Simulation summary

Pt2AuCu5 (I4/mmm), neutral Pt vacancy, 32-atom cell, from the pure elements by r²SCAN → defect formation enthalpy ΔHf 1.65 eV
CuNi2Co(100) slab (I4/mmm), 7.0-Å-thick slab by EAM (force field) → surface energy per unit area 1.82 J/m²
La2GaAl7 (P4mm) by r²SCAN → N(E) within ~0.4 eV of EF 0.443 states/eV per atom
LaRhGe (I41md), (110) surface, 7.6 Å film by HSE06 → N(E) within ~0.2 eV of EF 0.479 states/eV per atom
RhRuCa2O6(110) slab (C2/m), 11.9-Å-thick slab by WC (remark: doubtful: it includes the strain energy of another functional's geometry) → surface energy per unit area 1.74 J/m²
PtCa2Sr (Pnma), neutral O interstitial, 32-site supercell by HSE06 → calculated occupied-unoccupied gap 0.000 eV
PtNb4Ta5, (110)-cut slab, film thickness ~9 Å, {110}-oriented with respect to the parent cubic axes, Zr in place of the outermost Nb by PBEsol → work function φ 4.34 eV
SrCa5Mg4 (P4/mmm), Na substituting for Ca (site 2 of 3), 1 in 20 by r²SCAN → energy of substitution 0.45 eV